Calculated properties

indium gallium zinc oxide in P2/m, Sb_{Ga}, chemically ordered cations, lowest-energy relaxed structure in each charge state by DD-r2SCAN (remark: not checked against measurements) -> relaxation volume ΔV_rel of the 0 charge state 11.9 Å3, strain derivative of the formation energy in charge state 0 under tensile biaxial strain in the (001) plane -88 meV/%, slope of defect formation energy vs. axial tensile strain, uniaxial stress in the [100] direction, q = 0 40 meV/%
monoclinic hafnium dioxide in P2_1/c, P_{O}, O site surrounded by 3 Hf atoms averaging 2.08 Å away, m_tot(q = +3) = 0 μB, m_tot(q = +2) = 1 μB, q = +3 not in its ground-state configuration by r2SCAN meta-GGA (remark: it has rearranged away from the named sites; one charge is never the lowest (negative U); one vibration describes it poorly; such values missed their lab check) -> Huang–Rhys factor on the q = +3 potential energy surface, starting from the q = +2 structure 32, effective vibrational quantum ħΩ at charge +3 along the generalized coordinate Q between charge states +3 and +2 54 meV, Huang–Rhys factor on the q = +2 potential energy surface, starting from the q = +3 structure 50, effective vibrational quantum ħΩ at charge +2 along the generalized coordinate Q between charge states +3 and +2 26 meV, FWHM at 0 K of the luminescence from electron capture by a centre of charge +3 0.41 eV
clean (0001) surface of cobalt, reaction MoCl5 → MoCl4* + Cl* at a full inhibitor layer of aniline (bound by aniline → C6H6N* + ½ H2; 2.0 per nm²), less one molecule per cell,, surface cell area 1.47 nm² by rev-vdW-DF2//r2SCAN+rVV10 (remark: not checked against measurements; an unconfirmed saddle) -> TS energy relative to separated reactants -4.22 eV
polar orthorhombic (Pca21) Hf0.75Zr0.25O2 with Sr on 6.25% of the cation sites and compensating vacancies on 3.12% of the O sites, stress-free, one quasi-random Hf23Zr7Sr2O62 cell, single domain, axis 1 the long one and 3 along the polarization as counted from fluorite by r2SCAN+rVV10 (remark: not checked against measurements) -> d33 -2.6 pm/V, d31 -1.3 pm/V, d32 -3.6 pm/V, d15 -3.2 pm/V, d24 5.5 pm/V, d33,f of a substrate-clamped film along the c axis -4.14 pm/V
aluminium nitride, K_{Al}, lowest-energy configuration for each charge state by DD-r2SCAN (remark: not checked against measurements) -> relaxation volume of the defect with charge -2, electron chemical potential at the VBM 17.2 Å3, relaxation volume at charge -2, Fermi level at the bottom of the conduction band 3.1 Å3, linear strain dependence of the formation energy under in-plane biaxial tension on (001), defect charge -2, Fermi level pinned at the valence band edge -596 meV/%, strain coefficient of the formation energy for uniaxial stress along [100], tension positive, charge state q = -2, E_F = VBM -212 meV/%
Σ3 (110) twist grain boundary in rock-salt ZrN by r2SCAN meta-GGA (remark: not checked against measurements) -> work of separation into two free surfaces 2.92 J/m²
formation of SiH2CH3 and H2O from SiH3CH3 and OH via gas-phase abstraction by r2SCAN-D4 on a saddle from the learned potential OrbMol-v2 (remark: not checked against measurements; DFT didn't confirm this saddle) -> saddle-point electronic energy relative to the reactant asymptote on the doublet potential energy surface -17.4 kJ/mol
indium(III) nitride in P6_3mc, basal 90° Shockley partial, Burgers vector 1/3⟨1-100⟩, line along ⟨11-20⟩, glide plane (0001), core structure: glide set, with the double-period reconstruction, dipole array with cores 17 Å apart by LAK on r2SCAN geometries (remark: the same calculation in HSE06 missed its lab check; the cell has little or no gap, so it may not be converged; bands overlap or are partly filled) -> E_HOMO − E_VBM(bulk) over both dislocation cores, with bulk E_g = 0.23 eV 1.03 eV, lowest unoccupied state above the bulk valence band maximum, over both dislocation cores, for a bulk band gap of 0.23 eV 1.03 eV
beta-Ga2O3 in C2/m, interstitial O next to interstitial O, charge -1, spin 1/2, about Ci symmetry, nucleus: Ga with 4 O at 1.84 to 1.88 Å, 2.48 Å from the atom with the most spin, mean of 2 alike by HSE06 hybrid DFT (remark: this charge is never the stable one) -> C_Q(⁶⁹Ga) -14.2 MHz, EFG asymmetry parameter η 0.84, local spin population from Voronoi analysis 0.000 electrons, s-projected spin magnetization within the atom's PAW sphere -0.001 electrons, p-orbital spin population in the atom's PAW sphere -0.001 electrons, N_d↑ − N_d↓ in the atom's PAW sphere 0.001 electrons
LuNiSn in Pnma, r2SCAN-optimized geometry with lattice parameters b < a < c by r2SCAN meta-GGA -> ⟨v_F⟩ 5.22 ×10⁵ m/s
clean (111) surface of copper, reaction C11H19O2* + H2 → Hthd + H* at a full inhibitor layer of 2,2,6,6-tetramethyl-3,5-heptanedione (enol) (bound by Hthd → C11H19O2* + ½ H2; 1.3 per nm²), surface cell area 1.48 nm², p = 10 Pa by transition-state theory on optB88-vdW//r2SCAN+rVV10 (remark: r2SCAN+rVV10 missed its lab check on layers' densities and losses) -> log10 of the net turnover frequency in s⁻¹ at 150 °C, neglecting competing reactions -1.9, log10 of the net turnover frequency in s⁻¹ at 250 °C, neglecting competing reactions -0.9, log10 of the net turnover frequency in s⁻¹ at 350 °C, neglecting competing reactions -0.3, log10 of the net turnover frequency in s⁻¹ at 450 °C, neglecting competing reactions 0.1
bixbyite indium sesquioxide, Ce_{In}, at the 24d position, 6 × O at ⟨d⟩ = 2.19 Å by r2SCAN meta-GGA -> shortest Ce–O bond length, q = +1 2.18 angstrom, off-center displacement of Ce (charge state +1) 0.03 angstrom, shortest Ce–O bond length, q = 0 2.24 angstrom, off-center displacement of Ce (charge state 0) 0.04 angstrom